DFT results

Formula & System & Theory & Average distance between the defect O atom and 3 neighboring Si atoms [angstrom] & 2nd shortest Si–O bond length at the defect [angstrom] \\
\hline
4H-SiC & defect pair of a silicon-on-carbon antisite defect and the oxygen interstitial (Si_C–O_i), 4H polytype, +2 charge state, C1 symmetry & HSE06 at r2SCAN's lattice & 1.724 & 1.721 \\